{"formula": "diamond cubic Si", "case": "B on a lattice site adjacent to In on a lattice site, lowest-energy configuration for each charge state", "xc": "HSE06 hybrid DFT", "relaxation volume in charge state -1 with the Fermi level at the valence band maximum [Å³]": -4.8, "ΔV_rel (q = -1, E_F = E_C) [Å³]": -2.0, "formation energy shift per percent of tensile biaxial (001) strain, q = -1, at E_F = E_V [meV/%]": 37, "minimum ∂E_form/∂ε over orientations, uniaxial tension along [110] with lateral relaxation, charge state -1, Fermi level at E_v [meV/%]": 2, "formation energy change per unit tensile strain under [110] uniaxial stress, highest value over orientations, q = -1, E_F at the valence band maximum [meV/%]": 33}